monoclinic TlKS (space group P2₁/m, #11), K_Tl⁰ center, 36-atom supercell, elemental reference states; r2SCAN+SOC; formation energy -1.0 eV
orthorhombic Al₂SnO₄ (space group Ama2, #40), V_Sn⁰ center, 42-atom supercell, elemental reference states; rMS-RPBEl (remark: doubtful: it includes the strain energy of another functional's geometry); formation energy 3.9 eV
monoclinic CuIr₂La₂ (space group C2/m, #12), Cu_Ir⁰ center, 30-atom supercell, elemental reference states; PET-OMAD-S (machine-learned potential); formation energy 0.3 eV
NbRh7 (space group Fm-3m), neutral C interstitial, 32-atom cell, Nb-rich; DFT-HSE06 (remark: doubtful: it includes the strain energy of another functional's geometry); formation energy 0.5 eV
AgNbTaS₄, V_Ta⁰ center in a sheet, 28-atom supercell, elemental reference states; r2SCAN+SOC; formation energy 5.0 eV
Hf5S5Se3Te2 (space group Cm), neutral S vacancy (site 3 of 5), 30-atom cell, from the pure elements; mBEEF (remark: doubtful: it includes the strain energy of another functional's geometry); formation energy 4.0 eV
trigonal Zn₃Cu₂Ni (space group P3̄m1, #164), V_Zn⁰ center (next to 5 Cu and 3 Ni), 36-atom supercell, elemental reference states; r2SCAN+rVV10 (remark: doubtful); formation energy 1.7 eV
tetragonal ordered Hf₀.₅Ti₁.₅CN (space group P4/mmm, #123), V_N⁰ center (next to 2 Hf and 4 Ti), 32-atom supercell, elemental reference states; DFT-PBEsol; formation energy 3.3 eV
alpha-OsP4 (space group P21/c), neutral P vacancy (next to 2 Os and 2 P), 30-atom cell, P-rich; DFT-HSE06 (remark: doubtful: it includes the strain energy of another functional's geometry); formation energy 4.0 eV
orthorhombic HgCd₂BeTe₄ (space group Pmm2, #25), Hg_Te⁰ center (next to 2 Cd and 2 Hg), 32-atom supercell, elemental reference states; SCAN+rVV10 (remark: doubtful: it includes the strain energy of another functional's geometry); formation energy 1.6 eV
tetragonal Cu₃MgBa₂As₄ (space group P4̄m2, #115), V_As⁰ center (site 3 of 3), 30-atom supercell, elemental reference states; DFT-PBEsol; formation energy 2.8 eV
tetragonal Tl₂PdF₅ (space group P4/mmm, #123), Pdᵢ⁰ center, 32-atom supercell, elemental reference states; vdW-DF; formation energy 0.7 eV
monoclinic Cd₃Mg₃S₂Se₄ (space group Cm, #8), V_Mg⁰ center (site 2 of 3), 36-atom supercell, elemental reference states; MACE-MPA-0 (machine-learned potential); formation energy 3.6 eV
triclinic Zr₄Hf₄Sc₃ (space group P1̄, #2), V_Hf⁰ center (next to 6 Hf, 1 Sc and 5 Zr), 44-atom supercell, elemental reference states; DFT-r2SCAN; formation energy 2.3 eV
LaAgOSe (space group P4/nmm), neutral He interstitial, 32-atom cell, from the pure elements; PET-OMat-S (machine-learned potential); formation energy 0.8 eV
cubic PtFeSc₂ (space group Fm3̄m, #225), Pt_Fe⁰ center, 32-atom supercell, elemental reference states; DFT-r2SCAN (remark: doubtful: the cells may be in different spin or electronic states, so their differences needn't come from the stated change); formation energy -4.0 eV
monoclinic Al₃Zn₂La₂ (space group P2₁/m, #11), V_Al⁰ center (9-fold site), 28-atom supercell, elemental reference states; DFT-PBEsol; formation energy 1.6 eV
rhombohedral NiPtBa₂ (space group R3m, #160), V_Ba⁰ center (site 2 of 2), 28-atom supercell, elemental reference states; MACE-MPA-0 (machine-learned potential); formation energy 1.8 eV
monoclinic InZnF₅ (space group C2/c, #15), V_F⁰ center (site 2 of 3), 28-atom supercell, elemental reference states; DFT-r2SCAN; formation energy 5.4 eV
triclinic Ga₆InAs₄Sb₃ (space group P1, #1), Sb_Ga⁰ center (site 2 of 6), 28-atom supercell, elemental reference states; DFT (LDA) (remark: doubtful: it includes the strain energy of another functional's geometry); formation energy 1.8 eV
rhombohedral ordered Mg₀.₄Zn₀.₆Se₀.₈Te₀.₂ (space group R3m, #160), V_Mg⁰ center (next to 1 Se and 3 Te), 40-atom supercell, elemental reference states; BEEF-vdW (remark: doubtful); formation energy 2.9 eV
monoclinic ordered Sr₀.₇₅Ca₀.₂₅Rh₂ (space group Cm, #8), V_Rh⁰ center (site 2 of 4), 36-atom supercell, elemental reference states; r2SCAN+D3(BJ) (remark: doubtful: it includes the strain energy of another functional's geometry); formation energy 1.3 eV
tetragonal Sn₃PtBa (space group I4mm, #107), V_Pt⁰ center, 25-atom supercell, elemental reference states; optB88-vdW (remark: doubtful: it includes the strain energy of another functional's geometry); formation energy 1.8 eV
trigonal Al₃NiSr₃Ge₂ (space group P31m, #157), V_Ge⁰ center, 27-atom supercell, elemental reference states; mBEEF (remark: doubtful: it includes the strain energy of another functional's geometry); formation energy 0.5 eV